Computed values

Formula; Space group; System; Theory; Volume [Å³/atom]
Pb₂Hg₂SeTe₃; P4̄m2; -; DFT-r2SCAN; 39.4
Zr₈Ru₃Pd; P4/mmm; -; DFT-r2SCAN; 19.3
PdNi3Au3In3; P3m1; -1.6% biaxial strain in the (0001) plane; PET-OMat-S (machine-learned potential); 17.5
Ca₅Pb₄Al; P4/mmm; at 2 GPa; r²SCAN+rVV10; 27.2